First-principles data

formula & space group & case & theory & remark & total-energy difference E − E_P63/mmc [meV per atom] \\
\hline
orthorhombic Na$_2$Te & Pnma, orthorhombic & - & PBE & - & -44.55 \\
R8 Ge & - & - & MACE-MPA-0 (machine-learned potential) & - & 132.9 \\
hexagonal MoP & P6$_3$/mmc, hexagonal & initial structure: NiAs type & TPSS & doubtful: it includes the strain energy of another functional's geometry & 30.64 \\
orthorhombic BN & Fmm2, orthorhombic & - & vdW-DF-cx & doubtful: it includes the strain energy of another functional's geometry & 0.21 \\
rhombohedral graphite (C) & - & initial symmetry R$\bar{3}$m, configuration 2 & GFN1-xTB (tight binding) & - & -2.86 \\
cubic InS & Fm$\bar{3}$m, cubic & - & r2SCAN+D3(BJ) & doubtful: it includes the strain energy of another functional's geometry & 141.4 \\
δ′-NbN & - & initial structure: NiAs type & PET-OMat-S (machine-learned potential) & - & -19.09 \\
hexagonal CuSe & P6$_3$mc, hexagonal & - & PBEsol+D3(BJ) & doubtful: it includes the strain energy of another functional's geometry & 16.35 \\
h-BN-type MgO & - & hexagonal wurtzite as starting point & PBE & doubtful: it includes the strain energy of another functional's geometry & -0.09 \\
monoclinic MgZn$_2$ & C2/c, monoclinic & - & PBEsol & doubtful & 113.3 \\
epsilon-InSe & - & - & PBE+D3 & - & -0.83 \\
cubic TiSb & F$\bar{4}$3m, cubic & - & PET-OMAD-S (machine-learned potential) & - & 832.9 \\